## a-HfSiNO (atomic ratio Hf:Si:N:O = 18.2:18.2:18.2:45.5), B substituting for Si, averaged over sites
DFT-HSE06 results
remark: this method failed its lab check in oxides; a learned potential made the glass
transition level ε(0/-1) measured from the VBM: 0.99 eV
transition level ε(0/-1) measured down from the CBM: 3.40 eV

## a-ZrAlO (atomic ratio Zr:Al:O = 18.2:18.2:63.6), La substituting for Zr, averaged over sites
DFT-HSE06 results
remark: this method failed its lab check; a learned potential made the glass; the carrier often lies away from the defect
transition level ε(0/-1) measured from the VBM: 1.15 eV
transition level ε(0/-1) measured down from the CBM: 4.12 eV

## a-InGaZnO (atomic ratio In:Ga:Zn:O = 14.3:14.3:14.3:57.1), Mg substituting for Zn, averaged over sites
DFT-r2SCAN results
remark: the same calculation in HSE06 failed its lab check; a learned potential made the glass
transition level ε(+1/0) measured from the VBM: -0.14 eV

## a-SiNO (atomic ratio Si:N:O = 36.4:18.2:45.5), C substituting for O, averaged over sites
DFT-r2SCAN results
remark: the same calculation in HSE06 failed its lab check in oxides; a learned potential made the glass
transition level ε(+2/+1) measured from the VBM: -0.10 eV
transition level ε(+1/0) measured from the VBM: 0.82 eV
transition level ε(0/-1) measured from the VBM: 2.17 eV
transition level ε(-1/-2) measured from the VBM: 3.43 eV
transition level ε(+1/-1) measured from the VBM: 1.50 eV